Calculations on BaMgOS [P63mc] with r2SCAN+D3(BJ)-ATM (remark: without LO-TO splitting) yield an ω_max(Γ) of 654 1/cm.